At the HSE06@PBE level, B₂BaS₄ (space group Cc, no. 9) shows a calculated max. energy gap near EF of 3.627 eV and a calculated energy gap between occupied and unoccupied states of 3.627 eV.